Computed values

TaIrRhNi (Pmmm) by DFT-HSE06 (remark: doubtful: it includes the strain energy of another functional's geometry) → energy of formation -0.63 eV/atom
rhombohedral SnGeSSe (R3m, No. 160), biaxially strained by +1.5% in the (0001) plane by DFT-HSE06 → calculated band gap 0.58 eV
CrRu5 (Cmmm) by PBEsol+DMFT → largest lasting moment of a d shell in the paramagnet 0.573 μB, largest instantaneous moment of a d shell 2.145 μB, mass enhancement of the quasiparticles 1.308
Sr3Zn3Bi2AsH3 (R3) by r²SCAN+SOC → hole mass (harmonic mean over directions) 0.101 m_e, energy of mixing from SrZnBiH and SrZnAsH in the P3m1 structure 6.905 meV/atom
monoclinic Al5Sb3As2 (Cm, No. 8), biaxially strained by +2.25% in the (001) plane by DFT-r2SCAN → lowest optical phonon at the zone centre (negative if imaginary) 66.67 cm⁻¹
tetragonal ZnCdO2 (P-4m2, No. 115) by r²SCAN-L → energy of formation -1.35 eV/atom
trigonal CaSr2Te3 (P-3m1, No. 164) by DFT (LDA) → calculated smallest direct gap 2.428 eV
monoclinic AsSO3F (P21/m, No. 11) by DFT-PBEsol → density 2.895 g/cm³, mean distance to the nearest neighbour 1.624 Å, lattice constant a 4.628 Å, lattice constant b 6.553 Å, lattice constant c 6.589 Å, β of the conventional cell 92.86 °
orthorhombic Rb2TeS2 (Cmc21, No. 36) by PET-OMat-S (machine-learned potential) → energy of formation -0.81 eV/atom
monoclinic CaSrO4 (C2, No. 5), +3% biaxial strain in (001), no Poisson relaxation by r²SCAN-L → energy relative to the unstrained cell 12.57 meV/atom, mean in-plane stress, positive in tension 5.295 GPa
LaRhGe (P4/nmm) by PBEsol+DMFT → largest lasting moment of a d shell in the paramagnet 0.086 μB, largest instantaneous moment of a d shell 1.224 μB, mass enhancement of the quasiparticles 1.051
orthorhombic InCu2Ba2 (Immm, No. 71) by PBEsol+D3(BJ) (remark: doubtful: it includes the strain energy of another functional's geometry) → energy of formation -0.12 eV/atom
trigonal Ge3S2Se2Te2 (P3m1, No. 156) by DFT (LDA) → density of states within about 0.2 eV of the Fermi level 0.448 states/eV per atom
orthorhombic GaInB2As4 (Amm2, No. 38) by r²SCAN+SOC → calculated band gap 0.22 eV
Ag2Cu3 (C2/m) by MACE-MPA-0 (machine-learned potential) → energy of formation 0.10 eV/atom
orthorhombic HgMg3O4 (Pmmm, No. 47) by DFT-r2SCAN → volume 10.8 Å³/atom